Calculated properties

Calculations on cubic KRbCd2F6 (#225) with GGA-PBEsol (remark: doubtful: the cell and its end members may not have kept one structure) yield an energy of mixing from RbCdF3 and KCdF3 in the Pm-3m structure of 0.221 meV/atom.

With r2SCAN+SOC, we obtain for a Sb-for-Nb substitution in orthorhombic NbPt2 (#71) (1 in every 9 substituted) (remark: doubtful: it includes the strain energy of another functional's geometry) a substitution energy of 2.43 eV.

Calculations on a neutral missing Ca atom in tetragonal Ca2Cu3AlGe4 (#115) (relative to the pure elements, supercell of 30 atoms) with MACE-MPA-0 (machine-learned potential) yield a formation energy of 2.85 eV.

Calculations on the tetragonal NbSiSb (101) surface (#129) (slab thickness = 13.3 Å) with r²SCAN yield a work function of 4.79 eV.

With GGA-PBEsol, we obtain for a Cu-for-Ag substitution (next to 9 Ag and 5 Sc) in tetragonal Sc2Ag3 (#139) (1 in every 15 substituted) a density of states within about 0.4 eV of the Fermi level of 0.686 states/eV per atom.

Calculations on a sheet of BaBi2O4 (R-3m) (3 layers) with r2SCAN+rVV10 yield an electron effective mass of 1.47 m_e.

With HSEsol, we obtain for tetragonal NbSiSe (#129) a density of states within about 0.4 eV of the Fermi level of 0.339 states/eV per atom.

With r2SCAN+rVV10, we obtain for Ni3CuAl2 (P4/mmm) a volume of 11.3 Å³/atom.

Calculations on the tetragonal LaNiCuSi2 (100) surface (#119) (slab thickness = 8.2 Å) with HSE (remark: doubtful: it includes the strain energy of another functional's geometry) yield a surface energy of 1.58 J/m2.

Calculations on an Au-for-Pt substitution (next to 6 Fe, 6 Mn, 1 Pd and 1 Pt) in orthorhombic Mn3Fe6Pt2Pd (#25) (1 in every 4 substituted) with r²SCAN yield a density of states within about 0.4 eV of the Fermi level of 0.562 states/eV per atom, a spin polarisation near the Fermi level of -47.13 %, a net spin moment of the cell of 60.03 μB and a largest spin moment on one atom of 3.945 μB.

With PET-OMat-S (machine-learned potential), we obtain for a neutral H interstitial in TaWMo2N4 (P-3m1) (32-atom cell, from the pure elements) a formation energy of 1.71 eV.

With r²SCAN, we obtain for Sr6Rh2Ag (P-31m) a theoretical band gap of 0.00 eV.